First-principles data

vdW-DF-cx gives CeMoO4Cl (Pc, #7) a spin moment at the Ce site of 0.62 μ_B and a spin moment at the Mo site of 0.05 μ_B.

vdW-DF-cx gives CeRu2Si2 (I4/mmm, #139) a spin moment at the Ce site of 0.00 μ_B.

rVV10 predicts that C15 cerium dialuminide has a spin moment at the Ce site of 0.74 μ_B. Experiment gives CeAl2 (Fd-3m) an ordered moment of 0.63 μB (for Ce, average ordered moment, modulated structure).

B3LYP gives CeWO4Cl (Pc, #7) a spin moment at the Ce site of 0.95 μ_B.